First-principles data

(110)-oriented intermetallic Ru4Ni surface [Immm], 8.6 Å thick | hybrid DFT (HSE06) | vacuum work function: 5.0 eV
InSbSSe2, neutral In vacancy in a sheet, 35-atom cell | hybrid DFT (HSE06) (remark: doubtful: the cells may differ in a second way, such as a distortion that only some of them made, so their differences needn't come from the stated change) | vacuum work function: 5.7 eV
(10-10)-oriented intermetallic WRh5 surface [P-62m], 12.2 Å thick | hybrid DFT (HSE06) | vacuum work function: 4.2 eV
CaMgCu [P4/nmm], (100) surface, 16.9 Å film | DFT (LDA) | vacuum work function: 3.3 eV
Mn3Ge2 (manganese germanide) [R-3m], (10-11) slab, 8.4 Å thick | DFT (r2SCAN) (remark: doubtful) | vacuum work function: 4.4 eV
Pt4Ag [I4/m], (110) surface, 13.3 Å film | vdW-DF3-opt2 | vacuum work function: 5.6 eV
Sc7Co2Se2 (scandium cobalt selenide) [Imm2], (010) slab, 6.9 Å thick | DFT (r2SCAN) | vacuum work function: 3.9 eV
FeAlGe (iron aluminum germanide) [P4/nmm], (001) slab, 10.9 Å thick | DFT (PBEsol) | vacuum work function: 4.2 eV